compound	space group	case	lab value	method	remark	result
cubic Mg6GeO8	Fm-3m, no. 225	+0.8% isotropic strain within the (001) plane	-	HSE06+BSE	-	refractive index at 589 nm with excitons 1.823
monoclinic C3H3BrN2O3	P21/m, no. 11	-0.5% isotropic strain within the (100) plane	-	MACE-MPA-0+D3(BJ) (machine-learned potential)	-	volume 13 Å³/atom
tetragonal Ni12In2AlGa	I4/mmm, no. 139	-	-	TM	doubtful: it includes the strain energy of another functional's geometry	formation energy -0.2 eV/atom
Sr2GeS3	C2/c	-	-	SOGGA	-	median energy of the optical transitions 4.578 eV
HgMoIr2	P4/mmm	-	-	TM	-	volume 16 Å³/atom
monoclinic Na4GaCl5	C2/m, no. 12	-2% isotropic strain within the (001) plane	-	HSE06	-	calculated smallest direct gap 4.856 eV; energy relative to the unstrained cell 3.251 meV/atom; mean in-plane stress, positive in tension -0.978 GPa
ZrTiPd2Si2	R3m	+2.4% biaxial strain in the (11-20) plane	-	r2SCAN	doubtful	electron effective mass 1.14 m_e
tetragonal PbSnZnTe3	I4mm, no. 107	-	-	HSEsol+SOC	-	density of states within about 0.2 eV of the Fermi level 0.108 states/eV per atom
TiNb2Ru4Al	R-3m	-	-	TM	-	density of states within about 0.2 eV of the Fermi level 0.358 states/eV per atom
trigonal CoNi3Cu2	P-3m1, no. 164	-	-	optB88-vdW	-	magnetic moment 0.5 μB/atom
cubic Tl2LiGaF6	Fm-3m, no. 225	-	-	PET-MAD-S 1.6 (machine-learned potential)	-	shear modulus (Hill average) 15.96 GPa; Young's modulus (Hill average) 43.23 GPa; elastic constant C11 56.13 GPa; elastic constant C12 45.97 GPa; elastic constant C44 32.66 GPa; Poisson's ratio (Hill average) 0.354
Ni13CoIr2	P4/mmm	-	-	LDA	-	density of states within about 0.4 eV of the Fermi level 1.764 states/eV per atom; spin polarisation near the Fermi level -43.18 %; largest spin moment on one atom 1.630 μB
tetragonal Mg6SnAl	P4/mmm, no. 123	+1.5% equibiaxial strain in (100), other strain components zero	-	r2SCAN	-	density of states within about 0.2 eV of the Fermi level 0.400 states/eV per atom; energy relative to the unstrained cell 3.570 meV/atom; mean in-plane stress, positive in tension 1.667 GPa
C20H28O4	P-1	-	-	HSE06+D3	-	calculated band gap 3.9 eV
orthorhombic Ba4NiAgO8	Cmmm, no. 65	+2% uniaxial strain parallel to [100]	-	PBEsol+DMFT	-	calculated band gap 0.0 eV
monoclinic SnGe3STeSe2	Pm, no. 6	Pm-ordered, unlike-pair fraction 46%	-	HSE06	doubtful: it includes the strain energy of another functional's geometry	energy relative to the Pm order with 62% unlike pairs 13.05 meV/atom
monoclinic Y3Hg4Al2	C2/m, no. 12	-	-	r2SCAN	-	volume 23 Å³/atom
Sr2Zr3O8	C2/m	at 4 GPa	-	r²SCAN+D3(BJ)-ATM	-	hole mass (harmonic mean over directions) 2.122 m_e
NiAs-type barium oxide	P63/mmc, no. 194	-2.4% isotropic strain within the (11-20) plane	unstrained BaO (NaCl type, Fm-3m): smallest direct gap = 3.98 eV (single crystal, 2 K, direct gap at X point)	HSE06	-	calculated smallest direct gap 3.814 eV; median energy of the optical transitions 9.669 eV; energy relative to the unstrained cell 10.42 meV/atom; mean in-plane stress, positive in tension -3.285 GPa
orthorhombic HfVMo2N2	Amm2, no. 38	with the lattice vectors of TiVMo2N2	-	r2SCAN	-	density of states within about 0.2 eV of the Fermi level 0.539 states/eV per atom
Fe2Ni9Sn	P4/mmm	-	-	PBEsol	-	formation energy -0.1 eV/atom
TiFe2In	P4/mmm	-	-	LDA (VWN)	-	density of states within about 0.2 eV of the Fermi level 1.020 states/eV per atom; mean Fermi velocity 1.644 10⁵ m/s; spin polarisation near the Fermi level -76.49 %; largest spin moment on one atom 0.674 μB
Pt2PdNi4	R3m	no spin	-	PBEsol	-	volume 13 Å³/atom
orthorhombic Au2CuAlTe4	Aem2, no. 39	-	-	PBEsol	-	volume 28 Å³/atom